Q: What does r2SCAN give for PbZnO2 (P4/nmm)?
A: The hole mass (harmonic mean over directions) is 0.803 m_e.

Q: What does PBE give for Ta2O5 (tantalum pentoxide) (Cmmm) (+1.5% strain applied along the [100] axis)?
A: The hole mass (harmonic mean over directions) is 2.263 m_e, the energy relative to the unstrained cell is 2.344 meV/atom and the uniaxial stress, positive in tension is 3.715 GPa.

Task: estimate the PBEsol result for PbTeO3 (lead tellurite) (P21/m) (+1% strain applied along the [010] axis).
Answer: hole mass (harmonic mean over directions) 1.234 m_e

Q: What does r2SCAN give for B6N5P (Cm) (+2% biaxial strain in the (010) plane) (remark: doubtful)?
A: The hole mass (harmonic mean over directions) is 0.309 m_e.